Simulation summary

crystal, symmetry, case, functional, remark, result
ordered Sn0.25Ge0.75O2, "Immm, no. 71", holes, PBEsol on HSE06 bands, -, "all-valley density-of-states mass m_DOS at 300 K 1.4 m0; effective DOS N_eff (T = 300 K) 4.1 ×10¹⁹ per cm³; modelled thermoelectric power at 1 × 10¹⁸ carriers/cm³ and 300 K 480 μV/K; PF_max (model, 300 K) 4.2 μW/(cm K²); ε∞ 4.00; static dielectric constant 16.1"
ordered Ga0.875Al0.125P, "F-43m, no. 216", holes, PBEsol on HSE06 bands with spin–orbit coupling, The power factor isn't converged with the carriers' mesh of wavevectors, "all-valley density-of-states mass m_DOS at 300 K 0.94 m0; effective DOS N_eff (T = 300 K) 2.3 ×10¹⁹ per cm³; modelled thermoelectric power at 1 × 10¹⁸ carriers/cm³ and 300 K 450 μV/K; PF_max (model, 300 K) 27 μW/(cm K²); ε∞ 9.10; static dielectric constant 11.1"
Cd3ZnTe4, P-43m, holes, PBEsol on HSE06 bands with spin–orbit coupling, -, "all-valley density-of-states mass m_DOS at 300 K 0.83 m0; effective DOS N_eff (T = 300 K) 1.9 ×10¹⁹ per cm³; modelled thermoelectric power at 1 × 10¹⁸ carriers/cm³ and 300 K 450 μV/K; PF_max (model, 300 K) 14 μW/(cm K²); ε∞ 7.20; static dielectric constant 10.1"
rock-salt BaO, "Fm-3m, no. 225", holes, PBEsol on HSE06 bands with spin–orbit coupling, The power factor isn't converged with the carriers' mesh of wavevectors, "all-valley density-of-states mass m_DOS at 300 K 3.1 m0; effective DOS N_eff (T = 300 K) 14 ×10¹⁹ per cm³; modelled thermoelectric power at 1 × 10¹⁸ carriers/cm³ and 300 K 590 μV/K; PF_max (model, 300 K) 6.8 μW/(cm K²); ε∞ 3.70; highest phonon energy ħω_max 50 meV"
2H delafossite AgAlO2, -, holes, PBEsol on HSE06 bands, -, "all-valley density-of-states mass m_DOS at 300 K 17 m0; effective DOS N_eff (T = 300 K) 180 ×10¹⁹ per cm³; modelled thermoelectric power at 1 × 10¹⁸ carriers/cm³ and 300 K 770 μV/K; PF_max (model, 300 K) 30 μW/(cm K²); ε∞ 5.10; static dielectric constant 9.7"
F6RhSc, "R-3, no. 148", holes, PBEsol on HSE06 bands with spin–orbit coupling, "At their thermal speed the carriers would travel less than 0.5 nm between collisions, so transport in bands, which the calculation assumes, doesn't hold", "all-valley density-of-states mass m_DOS at 300 K 16 m0; effective DOS N_eff (T = 300 K) 160 ×10¹⁹ per cm³; modelled thermoelectric power at 1 × 10¹⁸ carriers/cm³ and 300 K 800 μV/K; PF_max (model, 300 K) 1.5 μW/(cm K²); ε∞ 2.60; static dielectric constant 6.4"
ordered InAs0.25P0.75, "P-43m, no. 215", n-type conduction, PBEsol on HSE06 bands, -, "all-valley density-of-states mass m_DOS at 300 K 0.073 m0; effective DOS N_eff (T = 300 K) 0.049 ×10¹⁹ per cm³; modelled thermoelectric power at 1 × 10¹⁸ carriers/cm³ and 300 K -130 μV/K; PF_max (model, 300 K) 18 μW/(cm K²); ε∞ 10.1; static dielectric constant 13.0"
Si, -, holes, PBEsol on HSE06 bands with spin–orbit coupling, -, "all-valley density-of-states mass m_DOS at 300 K 0.86 m0; effective DOS N_eff (T = 300 K) 2.0 ×10¹⁹ per cm³; modelled thermoelectric power at 1 × 10¹⁸ carriers/cm³ and 300 K 430 μV/K; PF_max (model, 300 K) 56 μW/(cm K²); ε∞ 11.6; static dielectric constant 11.6"
ceria (CeO2), -, holes, PBEsol on HSE06 bands, -, "all-valley density-of-states mass m_DOS at 300 K 7.5 m0; effective DOS N_eff (T = 300 K) 51 ×10¹⁹ per cm³; modelled thermoelectric power at 1 × 10¹⁸ carriers/cm³ and 300 K 690 μV/K; PF_max (model, 300 K) 45 μW/(cm K²); ε∞ 5.90; static dielectric constant 28.2"
ordered Ga0.25Al0.75N, "Cm, no. 8", n-type conduction, PBEsol on HSE06 bands, -, "all-valley density-of-states mass m_DOS at 300 K 0.28 m0; effective DOS N_eff (T = 300 K) 0.38 ×10¹⁹ per cm³; modelled thermoelectric power at 1 × 10¹⁸ carriers/cm³ and 300 K -300 μV/K; PF_max (model, 300 K) 19 μW/(cm K²); ε∞ 4.30; static dielectric constant 8.4"
sinoite (N2OSi2), -, n-type conduction, PBEsol on HSE06 bands, -, "all-valley density-of-states mass m_DOS at 300 K 0.46 m0; effective DOS N_eff (T = 300 K) 0.79 ×10¹⁹ per cm³; modelled thermoelectric power at 1 × 10¹⁸ carriers/cm³ and 300 K -340 μV/K; PF_max (model, 300 K) 9.2 μW/(cm K²); ε∞ 3.10; static dielectric constant 5.9"
ordered Ga0.875Al0.125As, "F-43m, no. 216", holes, PBEsol on HSE06 bands with spin–orbit coupling, -, "all-valley density-of-states mass m_DOS at 300 K 0.64 m0; effective DOS N_eff (T = 300 K) 1.3 ×10¹⁹ per cm³; modelled thermoelectric power at 1 × 10¹⁸ carriers/cm³ and 300 K 390 μV/K; PF_max (model, 300 K) 23 μW/(cm K²); ε∞ 10.9; static dielectric constant 12.9"